First-principles data

DFT-LDA gives TiNbSi4 [No. 22] a DOS near EF (about ±0.2 eV) of 0.256 states/eV per atom. DFT (PBE) predicts that a (110) slab of CrCo [No. 123] (6.9 Å film) (remark: doubtful) has a DOS near EF (about ±0.2 eV) of 1.426 states/eV per atom. DFT (PBEsol) gives a (010) slab of C54 titanium digermanide (10.8 Å film) a DOS near EF (about ±0.2 eV) of 0.537 states/eV per atom. DFT (PBEsol) predicts that a (100) slab of TiSiGe [No. 12] (20.6 Å film) has a DOS near EF (about ±0.2 eV) of 0.342 states/eV per atom. AM05 gives NaMoSO [R3m] a DOS near EF (about ±0.2 eV) of 0.396 states/eV per atom and a Fermi-surface average of vF of 4.510 10⁵ m/s. DFT (PBEsol) gives a (010) film of BaSrMg2 (about 8 Å thick (on the ordered crystal's own axes)) a DOS near EF (about ±0.2 eV) of 0.984 states/eV per atom. DFT (PBE) gives a (110) slab of RhPt [No. 123] (9.6 Å film) a DOS near EF (about ±0.2 eV) of 1.854 states/eV per atom. WC predicts that a (110) slab of B2 LuAu [No. 221] (5.0 Å film) has a DOS near EF (about ±0.2 eV) of 0.609 states/eV per atom. DFT (PBEsol) gives the (10-10) surface of sudburyite (PdSb) [P63/mmc] (10.6 Å film) a DOS near EF (about ±0.2 eV) of 0.586 states/eV per atom. BLYP predicts that a (100) slab of TiNbO4 [No. 119] (3.9 Å film) has a DOS near EF (about ±0.2 eV) of 0.462 states/eV per atom and a highest spin magnetic moment among all atomic sites of 0.000 μ_B. r2SCAN meta-GGA predicts that η-Hf3N2 [No. 166] has a DOS near EF (about ±0.2 eV) of 0.254 states/eV per atom. DFT (PBE) gives a (010) slab of TaNb2CN2 [No. 71] (4.4 Å film) a DOS near EF (about ±0.2 eV) of 0.456 states/eV per atom. DFT (PBE) gives the (010) surface of HfVSi4 [Amm2] (5.4 Å film) a DOS near EF (about ±0.2 eV) of 0.738 states/eV per atom. r2SCAN meta-GGA predicts that a (110) film of MnZnS2 (about 7 Å thick ({100} on the underlying cubic axes), with Mg for the outermost Mn) has a DOS near EF (about ±0.2 eV) of 0.051 states/eV per atom, a spin polarization P close to the Fermi level of 54.86 % and a highest spin magnetic moment among all atomic sites of 4.206 μ_B. WC gives B20 NiSi [P213] a DOS near EF (about ±0.2 eV) of 0.328 states/eV per atom. r²SCAN+rVV10 gives a (001) slab of pyrite-type gold diantimonide (10.0 Å film) a DOS near EF (about ±0.2 eV) of 0.344 states/eV per atom.